First-principles data

We ran r²SCAN+rVV10 on MoMnSb2 (space group P21/m) and found that its largest atomic moment is 3.86 μB, its magnetisation is 0.00 T, its size of the spin polarisation at Fermi level is 0.00 % and its lead of parallel spins over the best other order is -77 meV per magnetic atom.